First-principles data

A surface Co atom (bonded to 9 Co, and to N of the adsorbate; 0.2 Å above the adsorbate-free surface's top heavy atom) beside reacted SiMe3(NHSiMe3) (split into C5H16NSi2 (on Co) and CH3 (on Co)) on bare (0001)-oriented cobalt surface (coverage 0.68 per nm²) was studied in RPBE ΔSCF on r2SCAN+rVV10 geometries (remark: its lab check passed, but had no case like this; other products may be lower; about the mean of a spin-split line), where its core-level Co 2p3/2 binding-energy shift (relative to the substrate's own line) equals -0.13 eV.
Within HSE06, interstitial O near the interface of amorphous La2O3 on amorphous SiO2 (1.8 Å into the amorphous La2O3 from interface 1, bonded to 4 La at charge +2, bonded to 4 La at charge -2) (remark: one site in one model; the defect moves or rebonds away from this site; its depth differs with its charge) is found to have a net spin moment (charge state +2) of 0.00 μB, a length of the O atom's shortest bond, to La (charge state +2) of 2.249 Å and an intrinsic atomic orbital (IAO) charge of the O atom (charge state +2) of -0.75 e.